According to GGA-PBEsol, MgCrF6 (P312) has a density of states within about 0.4 eV of the Fermi energy of 0.496 states/eV per atom, a spin polarization ratio near the Fermi energy of 100 % and a largest atomic spin magnetic moment of 1.712 Bohr magnetons.

According to LDA, InSbTe4 (C2/m) has a volume of 30 Å³/atom.

According to LDA, VCr3 (P4/mmm) has a density of states within about 0.4 eV of the Fermi energy of 0.631 states/eV per atom.

According to GGA-PBEsol, tetragonal NbVFe2 (P4/mmm, #123) has a net magnetization of 0.1 μ_B/atom.

At the r²SCAN+D3(BJ) level, rhombohedral Sb10Se3 (R-3m, #166) shows a density of states within about 0.4 eV of the Fermi energy of 0.144 states/eV per atom.

At the HSE12 level, RbC2O2 (P-1) shows a theoretical largest energy gap near the Fermi level of 4.640 eV and a theoretical energy of the lowest unoccupied state relative to the highest occupied state of 4.640 eV.

According to HSEsol, a (010)-oriented orthorhombic ordered Cd0.5Zn0.5O surface (Pna21, #33) (3.4 Å film) has an IP of 7.1 eV.

According to HSE, monoclinic MgH4O2I2 (C2/m, #12) has a lattice parameter a of 10.08 Å, a cell length b of 9.087 Å and a c-axis length of 4.260 Å.

At the GGA-PBEsol level, a neutral Ir monovacancy (next to 2 Ir, 8 Nb and 2 Rh) in orthorhombic Nb4Ir3Rh (Pmmm, #47) (32-atom cell) shows a density of states within about 0.4 eV of the Fermi energy of 0.841 states/eV per atom.

At the LDA level, the (10-10) surface of ScGaAl2O6 (P-3m1) (10.9 Å film) shows an EA of 3.9 eV.

At the PET-OMat-S (machine-learned potential) level, a Sr-for-Ba substitution in tetragonal BaPt2Zn2 (I4/mmm, #139) (1 in 5) shows a substitution energy E_sub of -0.2 eV.

At the HSE level, orthorhombic ordered In0.2Ga0.6Al0.2P (Imm2, #44) shows a lattice parameter a of 3.923 Å, a cell length b of 3.924 Å and a c-axis length of 27.83 Å.